formula & space group & system & method & remark & surface energy [J/m²] \\
\hline
Mn2FeGa & F-43m & (110) surface, 6.0 Å film & HISS & doubtful: it includes the strain energy of another functional's geometry & 0.74 \\